Relaxed structures from a DFT study of Sb on Ga's site in GaP (F-43m)

They can include metastable forms and reference structures, such as a clean host or a free molecule. Learned potentials proposed many of the starting structures, and made any amorphous part.

A periodic cell (Ga127P128Sb, charge +2), relaxed in HSE06:
256
Lattice="-10.9302 10.9302 10.9302 10.9302 -10.9302 10.9302 10.9302 10.9302 -10.9302" pbc="T T T"
Ga 10.879 8.146 -8.146
Ga 8.146 10.879 -8.147
P 6.827 6.827 -6.827
P 12.304 6.824 -6.824
P 9.561 9.561 -6.809
P 6.824 12.305 -6.824
Ga 5.459 5.46 -5.46
Ga 10.923 5.457 -5.457
Ga 5.456 10.923 -5.457
Ga 8.183 8.183 -5.445
P 6.832 4.099 -4.099
P 12.297 4.098 -4.098
P 4.098 6.833 -4.099
P 9.564 6.829 -4.094
P 6.828 9.565 -4.093
P 4.098 12.297 -4.098
Ga 5.478 2.731 -2.731
Ga 10.929 2.732 -2.732
Ga 16.375 2.748 -2.748
Ga 2.731 5.478 -2.731
Ga 8.197 5.462 -2.727
Ga 13.657 5.469 -2.734
Ga 5.462 8.197 -2.727
Ga 10.927 8.196 -2.725
Ga 2.732 10.929 -2.732
Ga 8.196 10.928 -2.725
Ga 5.469 13.658 -2.734
Ga 2.747 16.375 -2.748
P 1.439 1.439 -1.439
P 6.84 1.367 -1.367
P 12.294 1.367 -1.367
P 17.739 1.37 -1.37
P 4.106 4.107 -1.374
P 9.565 4.099 -1.366
P 15.024 4.102 -1.366
P 1.367 6.84 -1.367
P 6.832 6.833 -1.367
P 12.296 6.832 -1.365
P 4.099 9.566 -1.366
P 9.564 9.564 -1.364
P 1.367 12.295 -1.367
P 6.832 12.296 -1.365
P 4.102 15.024 -1.366
P 1.369 17.74 -1.37
Sb 0 0 0
Ga 5.491 0 0
Ga 10.93 0 0
Ga 16.37 0 0
Ga 8.205 2.735 0.003
Ga 13.655 2.735 -0.003
Ga 0 5.491 0
Ga 5.474 5.474 0.007
Ga 10.93 5.465 0
Ga 2.734 8.206 0.003
Ga 8.198 8.198 0.002
Ga 0 10.931 0
Ga 5.465 10.931 0
Ga 2.734 13.656 -0.003
Ga 0 16.37 0
Ga 2.784 2.784 0.051
P 1.438 -1.438 1.438
P 6.84 -1.367 1.367
P 12.294 -1.366 1.366
P 17.739 -1.369 1.369
P -1.439 1.439 1.438
P 4.121 1.37 1.369
P 9.566 1.367 1.366
P 15.021 1.367 1.367
P 1.369 4.121 1.369
P 6.837 4.102 1.366
P 12.295 4.099 1.365
P -1.367 6.84 1.367
P 4.102 6.837 1.366
P 9.565 6.832 1.365
P 1.367 9.567 1.366
P 6.832 9.565 1.365
P -1.367 12.295 1.366
P 4.099 12.295 1.365
P 1.367 15.021 1.367
P -1.369 17.74 1.369
Ga 5.478 -2.73 2.73
Ga 10.929 -2.732 2.732
Ga 16.375 -2.747 2.747
Ga 8.205 0.003 2.734
Ga 13.655 -0.003 2.734
Ga 5.485 2.748 2.747
Ga 10.932 2.732 2.732
Ga 16.383 2.731 2.731
Ga -2.731 5.478 2.731
Ga 2.747 5.486 2.747
Ga 8.203 5.469 2.733
Ga 13.664 5.462 2.727
Ga 0.003 8.206 2.734
Ga 5.469 8.203 2.733
Ga 10.933 8.196 2.725
Ga -2.732 10.929 2.732
Ga 2.732 10.932 2.732
Ga 8.196 10.933 2.725
Ga -0.003 13.656 2.734
Ga 5.462 13.664 2.727
Ga -2.747 16.375 2.747
Ga 2.731 16.383 2.731
Ga 2.784 0.052 2.784
Ga 0.051 2.784 2.784
P 6.832 -4.098 4.098
P 12.297 -4.098 4.098
P 4.106 -1.374 4.106
P 9.565 -1.365 4.098
P 15.024 -1.366 4.102
P 1.369 1.37 4.121
P 6.837 1.366 4.102
P 12.295 1.366 4.098
P -1.374 4.107 4.106
P 4.103 4.103 4.103
P 9.564 4.098 4.098
P 15.028 4.099 4.098
P -4.098 6.833 4.098
P 1.366 6.837 4.102
P 6.832 6.832 4.098
P 12.296 6.829 4.093
P -1.366 9.566 4.098
P 4.098 9.564 4.098
P 9.563 9.563 4.09
P -4.098 12.297 4.098
P 1.366 12.295 4.098
P 6.828 12.296 4.093
P -1.366 15.024 4.102
P 4.098 15.028 4.098
Ga 5.459 -5.459 5.459
Ga 10.923 -5.456 5.456
Ga 2.731 -2.73 5.477
Ga 8.197 -2.727 5.461
Ga 13.657 -2.733 5.468
Ga 0 0 5.491
Ga 5.474 0.007 5.474
Ga 10.93 0 5.465
Ga -2.731 2.731 5.477
Ga 2.747 2.748 5.485
Ga 8.203 2.734 5.468
Ga 13.664 2.727 5.461
Ga -5.459 5.46 5.459
Ga 0.007 5.474 5.474
Ga 5.471 5.471 5.471
Ga 10.937 5.457 5.456
Ga -2.727 8.197 5.461
Ga 2.733 8.203 5.468
Ga 8.2 8.2 5.452
Ga -5.456 10.923 5.456
Ga 0 10.931 5.465
Ga 5.456 10.938 5.456
Ga -2.733 13.658 5.468
Ga 2.727 13.664 5.461
P 6.827 -6.827 6.827
P 12.304 -6.823 6.824
P 4.098 -4.098 6.832
P 9.564 -4.093 6.828
P 1.367 -1.367 6.839
P 6.832 -1.366 6.832
P 12.296 -1.364 6.831
P -1.367 1.367 6.839
P 4.102 1.366 6.837
P 9.565 1.365 6.831
P -4.098 4.099 6.832
P 1.366 4.102 6.837
P 6.832 4.098 6.832
P 12.296 4.094 6.828
P -6.827 6.827 6.827
P -1.367 6.833 6.832
P 4.098 6.832 6.832
P 9.556 6.824 6.824
P -4.093 9.565 6.828
P 1.365 9.565 6.831
P 6.824 9.556 6.824
P -6.824 12.305 6.824
P -1.365 12.296 6.831
P 4.093 12.297 6.828
Ga 10.879 -8.146 8.146
Ga 10.982 8.146 8.146
Ga -8.146 10.879 8.146
Ga 8.146 10.982 8.146
Ga 8.183 -5.444 8.183
Ga 5.462 -2.727 8.197
Ga 10.927 -2.725 8.196
Ga 2.734 0.003 8.205
Ga 8.198 0.002 8.198
Ga 0.003 2.735 8.205
Ga 5.469 2.734 8.203
Ga 10.933 2.725 8.196
Ga -2.727 5.462 8.197
Ga 2.733 5.469 8.203
Ga 8.2 5.453 8.199
Ga -5.445 8.183 8.183
Ga 0.002 8.198 8.198
Ga 5.453 8.2 8.199
Ga -2.725 10.928 8.196
Ga 2.725 10.933 8.196
P 9.492 9.492 9.492
P 9.561 -6.809 9.561
P 6.828 -4.093 9.564
P 4.099 -1.365 9.565
P 9.564 -1.364 9.563
P 1.367 1.367 9.566
P 6.832 1.365 9.564
P -1.366 4.099 9.565
P 4.098 4.098 9.563
P 9.563 4.091 9.563
P -4.093 6.829 9.564
P 1.365 6.832 9.564
P 6.824 6.824 9.556
P -6.809 9.561 9.561
P -1.364 9.564 9.563
P 4.091 9.563 9.563
Ga 8.146 -8.146 10.879
Ga 5.456 -5.456 10.923
Ga 2.732 -2.732 10.928
Ga 8.196 -2.725 10.927
Ga 0 0 10.93
Ga 5.465 0 10.93
Ga -2.732 2.732 10.928
Ga 2.732 2.732 10.932
Ga 8.196 2.725 10.933
Ga -5.456 5.457 10.923
Ga 0 5.465 10.93
Ga 5.456 5.457 10.937
Ga -8.146 8.146 10.879
Ga -2.725 8.196 10.927
Ga 2.725 8.196 10.933
Ga 8.146 8.147 10.981
P 6.824 -6.823 12.304
P 4.098 -4.097 12.297
P 1.367 -1.366 12.294
P 6.832 -1.364 12.296
P -1.367 1.367 12.294
P 4.099 1.366 12.295
P -4.098 4.098 12.297
P 1.366 4.099 12.295
P 6.828 4.094 12.296
P -6.824 6.824 12.304
P -1.365 6.832 12.296
P 4.093 6.829 12.296
Ga 5.469 -2.733 13.657
Ga 2.734 -0.003 13.655
Ga -0.003 2.735 13.655
Ga 5.462 2.727 13.663
Ga -2.733 5.469 13.657
Ga 2.727 5.462 13.663
P 4.102 -1.366 15.023
P 1.367 1.367 15.021
P -1.366 4.102 15.023
P 4.098 4.099 15.028
Ga 2.747 -2.747 16.375
Ga 0 0 16.369
Ga -2.747 2.748 16.375
Ga 2.731 2.731 16.383
P 1.369 -1.369 17.739
P -1.369 1.37 17.739

A periodic cell (Ga127P128Sb, charge +1, net moment 1 μB), relaxed in HSE06:
256
Lattice="-10.9302 10.9302 10.9302 10.9302 -10.9302 10.9302 10.9302 10.9302 -10.9302" pbc="T T T"
Ga 10.904 8.146 -8.146
Ga 8.146 10.905 -8.146
P 6.829 6.829 -6.829
P 12.303 6.809 -6.809
P 9.561 9.562 -6.819
P 6.809 12.303 -6.809
Ga 5.462 5.463 -5.463
Ga 8.189 8.189 -5.453
Ga 10.927 5.449 -5.449
Ga 5.449 10.927 -5.449
P 6.834 4.1 -4.1
P 12.297 4.091 -4.091
P 4.1 6.835 -4.1
P 9.564 6.829 -4.095
P 6.829 9.564 -4.095
P 4.091 12.297 -4.091
Ga 5.475 2.733 -2.733
Ga 10.928 2.728 -2.728
Ga 16.383 2.74 -2.74
Ga 2.733 5.475 -2.733
Ga 8.198 5.464 -2.729
Ga 13.659 5.466 -2.731
Ga 5.464 8.198 -2.729
Ga 10.928 8.196 -2.729
Ga 2.728 10.929 -2.728
Ga 8.196 10.929 -2.729
Ga 5.465 13.659 -2.731
Ga 2.74 16.383 -2.74
P 1.489 1.489 -1.488
P 6.835 1.367 -1.367
P 12.296 1.364 -1.364
P 17.749 1.368 -1.368
P 4.12 4.121 -1.373
P 9.564 4.098 -1.365
P 15.025 4.101 -1.365
P 1.367 6.835 -1.367
P 6.839 6.839 -1.367
P 12.295 6.832 -1.365
P 4.098 9.564 -1.365
P 9.565 9.565 -1.366
P 1.364 12.296 -1.364
P 6.831 12.295 -1.365
P 4.101 15.025 -1.365
P 1.368 17.749 -1.368
Sb -0.001 0 0
Ga 5.479 0 0
Ga 10.93 0 0
Ga 16.381 0 0
Ga 8.201 2.733 0.002
Ga 13.659 2.733 -0.001
Ga 2.784 2.784 0.026
Ga -0.001 5.479 0
Ga 5.481 5.481 0.004
Ga 10.93 5.465 0
Ga 2.733 8.201 0.002
Ga 8.202 8.202 0.002
Ga -0.001 10.93 0
Ga 5.465 10.93 0
Ga 2.733 13.659 -0.001
Ga 0 16.381 0
P 6.835 -1.367 1.367
P 12.296 -1.365 1.365
P 17.749 -1.369 1.369
P 4.111 1.368 1.369
P 9.564 1.364 1.365
P 15.024 1.367 1.367
P 1.368 4.111 1.369
P 6.834 4.101 1.366
P 12.295 4.098 1.366
P -1.368 6.835 1.367
P 4.101 6.835 1.366
P 9.564 6.832 1.366
P 1.364 9.564 1.365
P 6.831 9.565 1.366
P -1.365 12.296 1.365
P 4.098 12.296 1.366
P 1.367 15.025 1.367
P -1.369 17.749 1.369
P 1.489 -1.489 1.49
P -1.489 1.489 1.489
Ga 5.475 -2.734 2.734
Ga 10.928 -2.728 2.728
Ga 16.383 -2.741 2.741
Ga 8.201 0.001 2.734
Ga 13.659 -0.002 2.734
Ga 5.477 2.74 2.741
Ga 10.931 2.728 2.728
Ga 16.385 2.733 2.734
Ga -2.734 5.475 2.734
Ga 2.74 5.477 2.741
Ga 8.201 5.466 2.732
Ga 13.661 5.464 2.729
Ga 0.001 8.201 2.734
Ga 5.465 8.201 2.732
Ga 10.931 8.196 2.729
Ga -2.729 10.929 2.728
Ga 2.727 10.931 2.728
Ga 8.196 10.931 2.729
Ga -0.002 13.659 2.734
Ga 5.464 13.662 2.729
Ga -2.741 16.383 2.741
Ga 2.733 16.385 2.734
Ga 2.784 0.025 2.785
Ga 0.025 2.784 2.784
P 6.834 -4.1 4.101
P 12.297 -4.091 4.091
P 4.121 -1.373 4.121
P 9.564 -1.366 4.099
P 15.025 -1.366 4.101
P 1.368 1.368 4.112
P 6.834 1.365 4.101
P 12.295 1.365 4.099
P -1.373 4.121 4.121
P 4.1 4.1 4.101
P 9.563 4.091 4.091
P 15.025 4.1 4.101
P -4.101 6.835 4.101
P 1.365 6.835 4.101
P 6.83 6.83 4.096
P 12.295 6.829 4.096
P -1.366 9.564 4.099
P 4.09 9.563 4.091
P 9.563 9.563 4.095
P -4.092 12.297 4.091
P 1.365 12.296 4.099
P 6.829 12.296 4.096
P -1.366 15.025 4.101
P 4.1 15.025 4.101
Ga 10.926 -5.45 5.45
Ga 10.933 5.449 5.449
Ga -5.45 10.927 5.45
Ga 5.449 10.933 5.449
Ga 5.462 -5.463 5.463
Ga 2.733 -2.734 5.475
Ga 8.198 -2.729 5.465
Ga 13.659 -2.732 5.466
Ga 0 0 5.48
Ga 5.481 0.003 5.481
Ga 10.93 0 5.465
Ga -2.734 2.733 5.475
Ga 2.74 2.74 5.477
Ga 8.201 2.731 5.466
Ga 13.661 2.729 5.465
Ga -5.463 5.463 5.463
Ga 0.003 5.481 5.481
Ga 5.467 5.467 5.468
Ga -2.73 8.198 5.465
Ga 2.731 8.201 5.466
Ga 8.196 8.196 5.455
Ga -0.001 10.93 5.465
Ga -2.732 13.659 5.466
Ga 2.729 13.662 5.465
P 6.829 -6.83 6.83
P 12.303 -6.81 6.81
P 4.1 -4.101 6.835
P 9.564 -4.096 6.829
P 1.367 -1.367 6.836
P 6.839 -1.367 6.84
P 12.295 -1.366 6.832
P -1.368 1.367 6.836
P 4.101 1.365 6.835
P 9.564 1.365 6.832
P -4.101 4.1 6.835
P 1.365 4.101 6.835
P 6.83 4.095 6.83
P 12.295 4.095 6.829
P -6.83 6.829 6.83
P -1.367 6.839 6.84
P 4.095 6.83 6.83
P 9.557 6.809 6.809
P -4.096 9.564 6.829
P 1.365 9.565 6.832
P 6.809 9.557 6.809
P -6.81 12.303 6.81
P -1.366 12.295 6.832
P 4.095 12.296 6.829
Ga 10.904 -8.147 8.147
Ga 10.955 8.146 8.146
Ga -8.147 10.905 8.147
Ga 8.145 10.955 8.146
Ga 8.189 -5.454 8.19
Ga 5.464 -2.73 8.199
Ga 10.928 -2.729 8.197
Ga 2.733 0.001 8.202
Ga 8.202 0.001 8.203
Ga 0.001 2.733 8.202
Ga 5.465 2.731 8.201
Ga 10.931 2.729 8.197
Ga -2.73 5.464 8.199
Ga 2.731 5.466 8.201
Ga 8.196 5.455 8.197
Ga -5.454 8.189 8.19
Ga 0.001 8.202 8.203
Ga 5.455 8.196 8.197
Ga -2.729 10.929 8.197
Ga 2.728 10.931 8.197
P 9.44 9.44 9.441
P 9.561 -6.819 9.562
P 6.829 -4.096 9.565
P 4.098 -1.366 9.565
P 9.565 -1.366 9.566
P 1.364 1.364 9.565
P 6.831 1.365 9.565
P -1.366 4.098 9.565
P 4.09 4.091 9.563
P 9.563 4.094 9.563
P -4.096 6.829 9.565
P 1.365 6.832 9.565
P 6.809 6.809 9.557
P -6.82 9.562 9.562
P -1.366 9.566 9.566
P 4.094 9.563 9.563
Ga 8.146 -8.147 10.905
Ga 5.449 -5.45 10.927
Ga 2.728 -2.728 10.929
Ga 8.196 -2.729 10.929
Ga -0.001 0 10.931
Ga 5.465 0 10.931
Ga -2.729 2.728 10.929
Ga 2.727 2.728 10.932
Ga 8.196 2.729 10.932
Ga -5.45 5.449 10.927
Ga 5.449 5.449 10.934
Ga -0.001 5.465 10.931
Ga -8.147 8.146 10.905
Ga -2.729 8.196 10.929
Ga 2.728 8.196 10.932
Ga 8.146 8.146 10.956
P 6.809 -6.81 12.304
P 4.09 -4.091 12.297
P 1.364 -1.365 12.297
P 6.831 -1.366 12.296
P -1.365 1.364 12.296
P 4.098 1.365 12.296
P -4.091 4.091 12.297
P 1.365 4.098 12.296
P 6.829 4.095 12.296
P -6.81 6.809 12.304
P -1.366 6.832 12.296
P 4.095 6.829 12.296
Ga 5.465 -2.732 13.66
Ga 2.733 -0.002 13.66
Ga -0.002 2.733 13.66
Ga 5.464 2.729 13.662
Ga -2.732 5.466 13.66
Ga 2.729 5.464 13.662
P 4.101 -1.366 15.026
P 1.367 1.367 15.025
P -1.366 4.101 15.026
P 4.1 4.1 15.026
Ga 2.74 -2.741 16.384
Ga -0.001 0 16.381
Ga -2.741 2.74 16.384
Ga 2.733 2.733 16.386
P 1.368 -1.369 17.75
P -1.369 1.368 17.75

A periodic cell (Ga127P128Sb), relaxed in HSE06:
256
Lattice="-10.9302 10.9302 10.9302 10.9302 -10.9302 10.9302 10.9302 10.9302 -10.9302" pbc="T T T"
Ga 10.927 8.147 -8.145
Ga 8.146 10.928 -8.145
P 6.832 6.833 -6.831
P 12.301 6.798 -6.795
P 9.563 9.564 -6.826
P 6.797 12.302 -6.795
Ga 5.466 5.467 -5.465
Ga 8.196 8.197 -5.459
Ga 10.931 5.443 -5.441
Ga 5.442 10.932 -5.441
P 6.837 4.103 -4.1
P 12.298 4.085 -4.083
P 4.102 6.837 -4.1
P 9.565 6.83 -4.096
P 6.83 9.566 -4.096
P 4.084 12.299 -4.083
Ga 5.472 2.737 -2.735
Ga 10.93 2.725 -2.723
Ga 16.391 2.736 -2.734
Ga 2.736 5.472 -2.735
Ga 8.2 5.468 -2.73
Ga 13.662 5.465 -2.729
Ga 5.467 8.201 -2.73
Ga 10.93 8.198 -2.732
Ga 2.724 10.93 -2.723
Ga 8.198 10.931 -2.732
Ga 5.464 13.662 -2.729
Ga 2.735 16.391 -2.734
P 1.532 1.533 -1.532
P 6.832 1.368 -1.366
P 12.299 1.363 -1.361
P 17.758 1.369 -1.367
P 4.134 4.134 -1.37
P 9.564 4.099 -1.364
P 15.027 4.102 -1.364
P 1.368 6.833 -1.366
P 6.846 6.847 -1.366
P 12.296 6.834 -1.365
P 4.098 9.565 -1.364
P 9.568 9.569 -1.367
P 1.363 12.299 -1.361
P 6.833 12.296 -1.365
P 4.101 15.028 -1.364
P 1.368 17.758 -1.367
Sb 0.002 0.003 0.004
Ga 5.469 0.001 0.001
Ga 10.931 0.001 0.001
Ga 16.392 0.001 0.001
Ga 8.198 2.734 0.001
Ga 13.663 2.734 0.001
Ga 2.784 2.785 0.004
Ga 0 5.47 0.001
Ga 5.488 5.489 0.001
Ga 10.931 5.466 0.001
Ga 2.733 8.199 0.001
Ga 8.207 8.207 0.002
Ga 0 10.931 0.001
Ga 5.466 10.931 0.001
Ga 2.733 13.664 0.001
Ga 0 16.392 0.001
P 6.832 -1.366 1.368
P 12.298 -1.361 1.363
P 17.758 -1.367 1.369
P 4.103 1.369 1.369
P 9.563 1.364 1.364
P 15.029 1.368 1.368
P 1.368 4.104 1.369
P 6.834 4.102 1.367
P 12.297 4.099 1.366
P -1.367 6.833 1.368
P 4.101 6.834 1.367
P 9.566 6.833 1.368
P 1.363 9.564 1.364
P 6.833 9.566 1.368
P -1.362 12.299 1.363
P 4.098 12.298 1.366
P 1.368 15.03 1.368
P -1.367 17.759 1.369
P 1.533 -1.533 1.533
P -1.534 1.534 1.534
Ga 5.472 -2.735 2.737
Ga 10.93 -2.723 2.725
Ga 16.391 -2.734 2.736
Ga 8.198 0.001 2.734
Ga 13.663 0.001 2.734
Ga 5.47 2.736 2.736
Ga 10.932 2.725 2.725
Ga 16.39 2.737 2.737
Ga -2.735 5.472 2.737
Ga 2.735 5.471 2.736
Ga 8.2 5.465 2.732
Ga 13.661 5.468 2.732
Ga 0.001 8.199 2.734
Ga 5.464 8.2 2.732
Ga 10.931 8.198 2.734
Ga -2.723 10.93 2.725
Ga 2.725 10.932 2.725
Ga 8.198 10.932 2.734
Ga 0 13.664 2.734
Ga 5.467 13.662 2.732
Ga -2.734 16.392 2.736
Ga 2.736 16.39 2.737
Ga 2.784 0.004 2.785
Ga 0.003 2.785 2.785
P 6.837 -4.1 4.103
P 12.298 -4.083 4.085
P 4.134 -1.37 4.135
P 9.564 -1.364 4.099
P 15.027 -1.364 4.102
P 1.368 1.369 4.104
P 6.834 1.367 4.102
P 12.297 1.366 4.099
P -1.371 4.135 4.135
P 4.099 4.1 4.099
P 9.564 4.086 4.086
P 15.024 4.103 4.103
P -4.101 6.838 4.103
P 1.366 6.834 4.102
P 6.829 6.83 4.095
P 12.296 6.831 4.098
P -1.365 9.565 4.099
P 4.085 9.564 4.086
P 9.564 9.564 4.1
P -4.084 12.299 4.085
P 1.365 12.298 4.099
P 6.83 12.297 4.098
P -1.365 15.028 4.102
P 4.102 15.025 4.103
Ga 10.931 -5.441 5.443
Ga 10.931 5.444 5.444
Ga -5.442 10.932 5.443
Ga 5.443 10.931 5.444
Ga 5.466 -5.465 5.467
Ga 2.736 -2.735 5.472
Ga 8.2 -2.73 5.468
Ga 13.662 -2.729 5.465
Ga 0 0.001 5.47
Ga 5.488 0.001 5.489
Ga 10.931 0.001 5.466
Ga -2.735 2.737 5.472
Ga 2.735 2.736 5.471
Ga 8.2 2.732 5.465
Ga 13.661 2.732 5.468
Ga -5.465 5.467 5.467
Ga 0 5.489 5.489
Ga 5.465 5.466 5.466
Ga -2.731 8.201 5.468
Ga 2.731 8.2 5.465
Ga 8.195 8.196 5.46
Ga 0 10.931 5.466
Ga -2.73 13.662 5.465
Ga 2.731 13.662 5.468
P 6.832 -6.831 6.833
P 12.301 -6.795 6.798
P 4.102 -4.1 6.838
P 9.565 -4.096 6.83
P 1.368 -1.366 6.833
P 6.846 -1.366 6.847
P 12.296 -1.365 6.834
P -1.367 1.368 6.833
P 4.101 1.367 6.834
P 9.566 1.368 6.833
P -4.101 4.103 6.838
P 1.366 4.102 6.834
P 6.829 4.095 6.83
P 12.296 4.098 6.831
P -6.831 6.833 6.833
P -1.367 6.847 6.847
P 4.095 6.83 6.83
P 9.56 6.799 6.799
P -4.096 9.566 6.83
P 1.367 9.566 6.833
P 6.798 9.561 6.799
P -6.796 12.302 6.798
P -1.366 12.296 6.834
P 4.097 12.297 6.831
Ga 10.927 -8.145 8.147
Ga 10.934 8.148 8.148
Ga -8.146 10.928 8.147
Ga 8.148 10.935 8.148
Ga 8.196 -5.459 8.197
Ga 5.467 -2.73 8.201
Ga 10.93 -2.732 8.198
Ga 2.733 0.001 8.199
Ga 8.207 0.002 8.207
Ga 0.001 2.734 8.199
Ga 5.464 2.732 8.2
Ga 10.931 2.734 8.198
Ga -2.731 5.468 8.201
Ga 2.731 5.465 8.2
Ga 8.195 5.46 8.196
Ga -5.46 8.197 8.197
Ga 0.001 8.207 8.207
Ga 5.46 8.196 8.196
Ga -2.732 10.931 8.198
Ga 2.733 10.932 8.198
P 9.402 9.403 9.402
P 9.563 -6.826 9.564
P 6.83 -4.096 9.566
P 4.098 -1.364 9.565
P 9.568 -1.367 9.569
P 1.363 1.364 9.564
P 6.833 1.368 9.566
P -1.365 4.099 9.565
P 4.085 4.086 9.564
P 9.564 4.1 9.564
P -4.096 6.83 9.566
P 1.367 6.833 9.566
P 6.798 6.799 9.561
P -6.827 9.564 9.564
P -1.367 9.569 9.569
P 4.099 9.564 9.564
Ga 8.146 -8.145 10.928
Ga 5.442 -5.441 10.932
Ga 2.724 -2.723 10.93
Ga 8.198 -2.732 10.931
Ga 0 0.001 10.931
Ga 5.466 0.001 10.931
Ga -2.723 2.725 10.93
Ga 2.725 2.725 10.932
Ga 8.198 2.734 10.932
Ga -5.442 5.443 10.932
Ga 5.443 5.444 10.931
Ga 0 5.466 10.931
Ga -8.145 8.147 10.928
Ga 8.148 8.148 10.935
Ga -2.732 8.198 10.931
Ga 2.733 8.198 10.932
P 6.797 -6.795 12.302
P 4.084 -4.083 12.299
P 1.363 -1.361 12.299
P 6.833 -1.365 12.296
P -1.362 1.363 12.299
P 4.098 1.366 12.298
P -4.084 4.085 12.299
P 1.365 4.099 12.298
P 6.83 4.098 12.297
P -6.796 6.797 12.302
P -1.366 6.834 12.296
P 4.097 6.831 12.297
Ga 5.464 -2.729 13.662
Ga 2.733 0.001 13.664
Ga 0 2.734 13.664
Ga 5.467 2.732 13.662
Ga -2.73 5.465 13.662
Ga 2.731 5.468 13.662
P 4.101 -1.364 15.028
P 1.368 1.368 15.03
P -1.365 4.102 15.028
P 4.102 4.103 15.025
Ga 2.735 -2.734 16.391
Ga 0 0.001 16.392
Ga -2.734 2.736 16.391
Ga 2.736 2.737 16.39
P 1.368 -1.367 17.758
P -1.367 1.369 17.758
